When Ti<sub>9</sub>C<sub>2</sub>N<sub>4</sub> (P-3c1) is calculated with DFT (r2SCAN), the D<sub>calc</sub> is 4.97 g/cm^3, the E<sub>compound</sub> − E<sub>competing</sub> phases is 104 meV/atom, the cohesive energy per atom is 6.44 eV atom⁻¹ and the Fermi-level density of states is 0.68 per eV per atom.